r²SCAN predicts that TaMnRu2 (space group P4/mmm) has an interband ε2 (3 eV) of 31 and an interband ε2 (5 eV) of 15.
r²SCAN gives ClMoO4Yb (space group P-1, no. 2) an electrons per atom (filled shells, O 2p) of 4.7, a band centre from the valence band top (filled shells, O 2p) of -2.70 eV, an electrons per atom (filled shells, Cl 3p) of 5.4 and a band centre from the valence band top (filled shells, Cl 3p) of -1.03 eV.
r²SCAN gives intermetallic CrNi12Zn3 (space group P4/mmm, no. 123) a mean Bader basin volume (Cr) of 9.6 Å³, a mean Bader basin volume (Ni) of 11.2 Å³ and a mean Bader basin volume (Zn) of 10.4 Å³.
r²SCAN gives the lanthanum nickel platinum germanide La2NiPt3Ge4 (space group P-4m2, no. 115) a mean Bader basin volume (La) of 20.9 Å³, a mean Bader basin volume (Ni) of 15.0 Å³, a mean Bader basin volume (Pt) of 23.0 Å³ and a mean Bader basin volume (Ge) of 16.0 Å³.
r²SCAN predicts that intermetallic La4IrPd2 (space group C2/m, no. 12) has an interband ε2 (3 eV) of 12 and an interband ε2 (5 eV) of 8.0.
r²SCAN predicts that BrCa2H3 (space group P-3m1, no. 164) has a bulk modulus of 45 GPa.
r²SCAN predicts that Bi3O7Te (space group C2221, no. 20) has a density of 8.54 g/cm³.
r²SCAN gives the palladium copper antimonide Pd8Cu2Sb (space group C2/m, no. 12) a plasma frequency of 3.87 eV, a rms Fermi velocity of 4.24 ×10⁵ m/s, a resistivity times mean free path of 16.3 ×10⁻¹⁶ Ω m², a lowest plasma frequency of 3.42 eV, a highest plasma frequency of 4.21 eV and a resistivity times mean free path along best axis of 14.4 ×10⁻¹⁶ Ω m².
r²SCAN predicts that intermetallic ScCoCuIn (space group F-43m, no. 216) has an absorption of a small sphere in water (400 to 700 nm) of 18 μm²/μm³ and an absorption of a small sphere in water (700 to 1350 nm) of 6.7 μm²/μm³.
r²SCAN predicts that the calcium platinum zinc phosphide Ca3Pt2Zn2P4 (space group P-3m1, no. 164) has an interband ε2 (0.5 eV) of 0.70, an interband ε2 (0.75 eV) of 0.51, an interband ε2 (1 eV) of 1.6, an interband ε2 (1.25 eV) of 9.5, an interband ε2 (1.5 eV) of 12 and an interband ε2 (2 eV) of 5.5.
r²SCAN gives intermetallic Ca2Zn2Al (space group Immm, no. 71) an interband ε2 (3 eV) of 6.3 and an interband ε2 (5 eV) of 5.3.
r²SCAN predicts that the nickel platinum boride NiPt3B2 (space group Pm, no. 6) has a permittivity at 633 nm (ε1) of 4.5 and a permittivity at 633 nm (ε2) of 15.
r²SCAN gives intermetallic V2Fe5 (space group I4/mmm, no. 139) a plasma frequency of 2.84 eV, a rms Fermi velocity of 2.49 ×10⁵ m/s, a resistivity times mean free path of 17.3 ×10⁻¹⁶ Ω m², a lowest plasma frequency of 0.91 eV, a highest plasma frequency of 3.41 eV and a resistivity times mean free path along best axis of 12.1 ×10⁻¹⁶ Ω m².
r²SCAN predicts that the yttrium uranium arsenide Y4UAs5 (space group I4/m, no. 87) has an energy of formation of -1.7 eV/atom.
r2SCAN+rVV10 predicts that C10H7Br2NO2 (space group P-1, no. 2) has an elastic constant (C11) of 40.4 GPa, an elastic constant (C12) of 2.3 GPa, an elastic constant (C13) of 11.0 GPa, an elastic constant (C22) of 18.6 GPa, an elastic constant (C23) of 5.9 GPa and an elastic constant (C33) of 30.5 GPa.
r2SCAN+U+rVV10 predicts that ilesite (MnSO4·4H2O) has an electrons per atom (filled shells, Mn 3d) of 5.2, a band centre from the valence band top (filled shells, Mn 3d) of -1.79 eV, an electrons per atom (filled shells, H 1s) of 0.4, a band centre from the valence band top (filled shells, H 1s) of -8.09 eV, an electrons per atom (filled shells, S 3p) of 1.2 and a band centre from the valence band top (filled shells, S 3p) of -7.27 eV.
r2SCAN shifted to the HSE06 gap predicts that the strontium chromium iridium oxide SrCrIrO6 (space group P312, no. 149) has a refractive index at 589 nm (across c) of 3.16 and a refractive index at 589 nm (along c) of 2.39.
r²SCAN predicts that intermetallic LaYNi4 (space group F-43m, no. 216) has a nearest neighbours (Ni–Ni) of 2.53 Å, a nearest neighbours (La–Ni) of 2.99 Å and a nearest neighbours (Y–Ni) of 2.99 Å.
r2SCAN+rVV10 shifted to the HSE06 gap predicts that BrCl2Pu (space group Cc, no. 9) has a refractive index at 589 nm (at 8° from a) of 1.79, a refractive index at 589 nm (along b) of 1.83 and a refractive index at 589 nm (nearly perpendicular to the ab plane) of 1.89.
r2SCAN+U predicts that the lithium vanadium chloride LiVCl3 (space group C2/m, no. 12) has a quadrupole coupling size (V) of 0.967 MHz and a highest NQR line (V) of 0.207 MHz.
r2SCAN+rVV10 shifted to the HSE06 gap gives the gallium iodide Ga2I3 (space group P21/c, no. 14) an onset of direct absorption at 1 per μm of 3.08 eV, a calculated onset above band gap of 0.08 eV, an onset of direct absorption at 10 per μm of 3.16 eV, a direct absorption at 589 nm of 0.00 per μm and an efficiency of an ideal solar cell 0.5 μm thick by direct absorption of 3.7 %.
r2SCAN+rVV10 gives C12H18N2O3S (space group P-1, no. 2) an electron mass (at 7° from a) of 1.7 m_e and an electron mass (at 7° from b) of 12 m_e.
r²SCAN predicts that intermetallic Ba5Pt (space group Pmma, no. 51) has a states at the Fermi level of 0.91 per eV per atom.
r2SCAN+rVV10 predicts that antimony(V) fluoride (space group C2/c, no. 15) has an energy of formation of -2.4 eV/atom.